Simulation summary

am-InGaZnO4, Zn atom (bonded to 5 O; to 4 O without the defect; 3.75 Å from the defect) at an O vacancy holding one H (charge -1; as H on metal; the missing O was bonded to 1 In and 3 Zn; nearest metals Zn at 1.7 Å, Zn at 1.9 Å, Zn at 2.6 Å, In at 3.1 Å and Ga at 3.3 Å); r²SCAN (remark: such values missed their lab check; a learned potential made the glass; metals trap two of the electrons, and in HSE06 such forms are almost never as stable as charge +1); ⁶⁷Zn quadrupolar coupling constant C_Q: -22.7 MHz; asymmetry η_Q of the quadrupole coupling tensor: 0.14